DFT results

sphalerite-type CdTe, tellurium-site fluorine (FTe), net spin 1 μB at charge 0 and 0 μB at charge -1 by HSE06 + one-dimensional multiphonon theory (remark: one charge is never the lowest (negative U); it has rearranged away from the named sites; from an extrapolated curve; other routes probably dominate; such values missed their lab check badly, and real capture can be far faster) → direct multiphonon capture cross-section at 300 K (hole capture at charge -1) 1.2e-16 cm², direct multiphonon capture cross-section at 150 K (hole capture at charge -1) 5.1e-18 cm², direct multiphonon capture cross-section at 450 K (hole capture at charge -1) 5.2e-16 cm², direct multiphonon capture coefficient at 300 K (hole capture at charge -1) 1.5e-09 cm³/s, activation energy of the capture cross-section near 300 K (hole capture at charge -1) 0.11 eV
alpha-Al$_2$O$_3$ (R-3c), oxygen-site tellurium (TeO), net spin 1 μB at charge +3 and 0 μB at charge +2, in a metastable form at charge +2 by r2SCAN + one-dimensional multiphonon theory with HSE06 coupling (remark: one charge is never the lowest (negative U); the repulsion is overstated; such values missed their lab check badly, and real capture can be far faster) → direct multiphonon capture cross-section at 300 K (hole capture at charge +2) 7.1e-24 cm²
4H-SiC (P63mc), As on Si's site next to interstitial H, on the quasi-cubic site of Si, net spin 1 μB at charge +1 and 0 μB at charge 0, in a metastable form at charge 0 by HISS + one-dimensional multiphonon theory with HSE06 coupling (remark: one charge is never the lowest (negative U); such values missed their lab check badly, and real capture can be far faster) → direct multiphonon capture cross-section at 300 K (hole capture at charge 0) 1.4e-17 cm²
orthorhombic Si$_2$N$_2$O (Cmc2$_1$), silicon-site phosphorus (PSi), net spin 1 μB at charge 0 and 0 μB at charge -1 by DD-r2SCAN + one-dimensional multiphonon theory with HSE06 coupling (remark: one charge is never the lowest (negative U); it has rearranged away from the named sites; one vibration describes it poorly; such values missed their lab check badly, and real capture can be far faster) → direct multiphonon capture cross-section at 300 K (electron capture at charge 0) 1.8e-15 cm²